Calculated properties

Calculations on the ordered Mg0.5Zn0.5O (110) surface (#123) (6.4 Å slab) with HSE06@PBE yield a conduction band minimum below the vacuum level of 2.94 eV.

Calculations on the ordered InAs0.5Sb0.5 (100) surface (#31) (9.1 Å slab) with PBE+D3(BJ) yield a conduction band minimum below the vacuum level of 3.89 eV.